Simulation summary

- YAlCO (P63mc), neutral oxygen vacancy, 32-atom host supercell, chemical potentials taken from the elemental phases: MACE-MPA-0 (machine-learned potential) formation energy 6.28 eV
- titanium digermanide (TiGe2) (P6222): HSE formation energy -0.42 eV per atom
- Ga5AlN4As2 (Cm), antimony substituting for nitrogen (site 2 of 4), 1 of 12 replaced: LDA (remark: doubtful: it includes the strain energy of another functional's geometry) substitution energy 1.52 eV
- Cu2Al2S3Te (C2): r²SCAN hole mass (harmonic mean over directions) 0.555 m_e, shear modulus (Hill average) 34.40 GPa, Young's modulus (Hill average) 89.79 GPa, Poisson's ratio (Hill average) 0.305, longitudinal speed of sound in a polycrystal 5.448 km/s, transverse speed of sound in a polycrystal 2.886 km/s
- Mg4NbRh5 (P4/mmm): GGA-PBEsol formation energy -0.44 eV per atom
- MnAl3 (P42/mnm): r²SCAN+rVV10 largest spin moment on one atom 1.175 μB
- HfCuGeSi (P4/nmm): r²SCAN volume 15.6 Å³ per atom
- BaBi2F12 (P-1), atomically thin sheet, 2L: HSE06+D3(BJ) electron effective mass 1.06 electron masses
- Cd5SSe2Te2 (Cm), (010) surface, 6.6 Å film: HSE electron affinity 3.70 eV
- In7GaTe3Se5 (P3m1), neutral indium vacancy (site 1 of 7), 48-atom host supercell, chemical potentials taken from the elemental phases: rVV10 formation energy 2.56 eV
- FePt2(001) surface (I4/mmm), t_film = 17.0 Å: MEAM (force field) surface energy 2.23 J/m²
- TbScGe, (001) film, about 8 Å thick, with Er for the outermost Tb: GGA-PBEsol (remark: doubtful) density of states within about 0.2 eV of the Fermi level 3.057 states/eV per atom
- H2CoO2 (P-3m1), atomically thin sheet, 1 ML: rMGGAC (remark: doubtful: the run may have ended in a false, metastable or unconverged electronic or spin state) work function 1.61 eV
- Ti3Ru2Pt(110) surface (P4/mmm), t_film = 4.4 Å: r²SCAN+SOC (remark: doubtful) density of states within about 0.2 eV of the Fermi level 0.687 states/eV per atom
- orthorhombic tin(II) selenide (Pnma), chlorine substituting for selenium, with 6.25% chlorine: rVV10 calculated widest gap near the Fermi level 0.472 eV, calculated gap between filled and empty levels 0.000 eV; vs lab value: undoped SnSe (Pnma): band gap 0.9 eV (approximate)
- SnSi2Ge3 (C2221): PET-OMat-S (machine-learned potential) elastic Debye temperature 346.7 K
- TiNbCo2Si2 (Cm): LDA calculated band gap 0.00 eV
- Co5PdNi6(010) surface (Cmmm), t_film = 5.2 Å: GGA-PBEsol density of states within about 0.2 eV of the Fermi level 1.610 states/eV per atom, spin polarisation near the Fermi level -78.46 %, largest spin moment on one atom 2.031 μB
- RbSb2Se4(110) surface (P-1), t_film = 10.6 Å: r²SCAN ionization energy 4.75 eV
- Ba6Ga5N (R-3c), neutral nitrogen-on-gallium antisite defect (4-fold site), 24 atoms/cell: LDA density of states within about 0.4 eV of the Fermi level 0.585 states/eV per atom
- LiZnCl3 (Cmc21), atomically thin sheet, 1 ML: r²SCAN+D3(BJ) calculated smallest direct gap 5.438 eV
- Ga5Al3N6As2 (P3m1), neutral nitrogen vacancy (site 3 of 6), 48 atoms/cell: r²SCAN mean outward shift of the defect site's first shell of neighbours -0.242 Å, largest shift of a host atom 1.156 Å
- Co3PdNi2(11-20) surface (P-6m2), t_film = 7.6 Å: vdW-DF2 calculated band gap 0.00 eV
- NaHF2 (Pnnm), (001) surface, 8.6 Å film: HSE distance between the film's outermost nuclei 6.893 Å, shortest distance between two atoms 1.131 Å